DFT results

compound & system & functional & d$_{min}$(O_ads-Co_surf) [angstrom] & largest change in silicon-oxygen bond length on adsorption [angstrom] & largest change in carbon-oxygen bond length on adsorption [angstrom] & largest change in silicon-carbon bond length on adsorption [angstrom] \\
\hline
SiMe3(OEt) adsorbed on bare Co(0001) & molecular adsorption, coverage 0.68 nm⁻² & r2SCAN+rVV10 & 2.24 & 0.045 & 0.026 & -0.010 \\